[LDA] GaIn₄CuS₈ (space group F4̄3m, No. 216), biaxially strained by -1% in the (111) plane: electronic DOS in a window of about ±0.4 eV centered on the Fermi energy = 0.063 states/eV per atom, strain energy per atom = 2.018 meV/atom, ⟨σ∥⟩ (tension positive) = -1.604 GPa
[PBEsol] Al₃PAs₂ (space group P3m1, No. 156), +1.5% biaxial strain parallel to (112̄0), zero out-of-plane strain: harmonic average of the effective mass of holes over crystal directions = 0.266 m₀
[PBEsol] TaTiSr₂O₆ (space group P4/mmm, No. 123), biaxially strained by +1.5% in the (001) plane: electronic DOS in a window of about ±0.2 eV centered on the Fermi energy = 0.210 states/eV per atom, strain energy per atom = 6.787 meV/atom, ⟨σ∥⟩ (tension positive) = 5.952 GPa
[PET-OMat-S (machine-learned potential)] MnCoSb (space group I4̄m2, No. 119) (remark: not the ground state): Debye temperature from elastic constants = 304.5 K